Simulation summary

Formula	Space group	System	experiment	Method	Remark	Result
BaCa2Br6	P-31m	under uniaxial strain of +2.4% in the [0001] direction, other dimensions fixed	-	r²SCAN	-	energy relative to the unstrained cell 1.544 meV/atom; uniaxial stress, positive in tension 0.549 GPa
YSc2InP	P4/mmm	-	-	HISS	-	density of states within about 0.4 eV of the Fermi level 0.383 states/eV per atom; highest zone-centre vibration of the computed cell 502.9 cm⁻¹
tetragonal perovskite BaTiO3	-	-2.4% isotropic strain within the (110) plane	unstrained BaTiO3 (tetragonal, P4mm): smallest direct gap = 3.13 eV (single crystal, 298 K, from k^2 extrapolation, optical absorption edge)	HISS+SOC	-	calculated smallest direct gap 4.145 eV
L12 ScRh3	-	-	-	rVV10	without LO-TO splitting	highest zone-center phonon 233 cm⁻¹
ordered Hf0.5Zr0.5O2	Cmmm	+1.5% isotropic strain within the (100) plane	-	PBE0	-	calculated band gap 5.97 eV
CsLiZnSe2	I-4m2	-	-	r²SCAN+D3(BJ)	without LO-TO splitting	highest zone-center phonon 378 cm⁻¹
TiHfCu2Ge4	P4mm	-	-	r²SCAN	-	density 8.624 g/cm³; mean distance to the nearest neighbour 2.573 Å; lattice constant a 3.724 Å; lattice constant c 8.939 Å; mean distance from the Hf site to its 12 nearest neighbours 2.895 Å
AgAlSiS4	I-4	+1% biaxial strain in the (001) plane, other dimensions held	-	PBEsol	-	lowest optical phonon at the zone centre (negative if imaginary) 64.51 cm⁻¹; mean electronic relative permittivity 5.651; long-wavelength refractive index (mean over directions) 2.377; birefringence (extraordinary less ordinary index) -0.005
MgNb2Ru3	P4/mmm	-	-	PET-OMat-S (machine-learned potential)	-	volume 16.0 Å³ per atom
NbMo3	Fm-3m	-	-	rev-vdW-DF2	-	bulk modulus 248 GPa
Al7P4As3	R3	-	-	PBEsol	-	elastic constant C33 155.1 GPa; elastic constant C44 38.00 GPa; highest zone-centre vibration of the computed cell 425.3 cm⁻¹; Poisson's ratio (Hill average) 0.273; Vickers hardness (empirical estimate) 6.490 GPa; longitudinal speed of sound in a polycrystal 6.806 km/s
ordered InAl0.5Ga0.5Se3	P1	-	-	HSE06	-	formation energy -0.75 eV per atom
MgTiF6	C2/m	-	-	rev-vdW-DF2	-	formation energy -3.49 eV per atom
Tl2PtBr4Cl2	I4/mmm	-	-	r²SCAN+SOC	-	volume 29.2 Å³ per atom
Ca3As2	P-3m1	-	-	M08-HX	-	calculated smallest direct gap 3.749 eV
InSbS3	C2/m	+1% isotropic strain within the (100) plane	-	DD-RSH-CAM	-	calculated band gap 1.79 eV